Q: What does r2SCAN give for a Zn atom (neighbours O at 1.99, 2.01 and 2.01 Å; H at 1.65 Å; nearest metal Zn at 2.80 Å; 1.65 Å from the defect) at interstitial H (charge -1; as H on metal; nearest metals Zn at 1.7 Å, In at 2.0 Å, Ga at 2.4 Å, Zn at 3.0 Å and Ga at 3.1 Å) in InGaZnO4 (amorphous, quench rate = 3 K/ps) (remark: such values missed their lab check; a learned potential made the glass; usually not the lowest form at this charge)?
A: The zinc-67 quadrupolar coupling C_Q is 8.5 MHz and the asymmetry parameter η of the electric field gradient tensor is 0.54.

Task: estimate the HISS result for Pt at an interstitial site in α-quartz silicon(IV) oxide (spin state with total moment 0 μB for defect charge 0 and 1 μB for defect charge -1) (remark: one charge is never the lowest (negative U); such values missed their lab check).
Answer: reorganisation energy λ for q = 0, starting at the q = -1 equilibrium geometry 2.13 eV